{"compound": "W_6 cluster on monolayer WS2", "system": "most stable cluster geometry obtained, surface reaction not included", "method": "GGA-PBEsol", "remark": "the same calculation in r2SCAN+rVV10 missed its lab check; rests on an intact structure that is metastable against reacting with the surface", "energy to detach one atom as an isolated adatom [eV]": 6.13, "energy to split into adsorbed clusters of 3 and 3 atoms [eV]": 7.84}
{"compound": "Ta_6 on clean MgO(100)", "system": "most stable cluster geometry obtained, surface reaction not included", "method": "rev-vdW-DF2", "remark": "the same calculation in r2SCAN+rVV10 missed its lab check; the program warned about an electronic state", "energy to detach one atom as an isolated adatom [eV]": 4.39}
{"compound": "Sb cluster of 4 atoms on the Si(111) surface, each top Si site bearing a single CH3", "system": "most stable cluster geometry obtained, surface reaction not included", "method": "rev-vdW-DF2", "remark": "the same calculation in r2SCAN+rVV10 missed its lab check; may include a change of the surface itself", "energy to detach one atom as an isolated adatom [eV]": 3.88}
{"compound": "a 3-atom Ta cluster on α-cristobalite SiO2(101) with 4.9 F per nm²", "system": "lowest form found, unreacted with the surface", "method": "GGA-PBEsol", "remark": "the same calculation in r2SCAN+rVV10 missed its lab check; an atom lies within the surface; rests on an intact structure that is metastable against reacting with the surface; the flat form isn't level", "energy to detach one atom as an isolated adatom [eV]": 6.80}